Simulation summary

Formula, Space group, System, Theory, V/N [Å^3/atom]
Ni11Ge2Te4, "P4mm, no. 99", at 2 GPa, rVV10, 15.6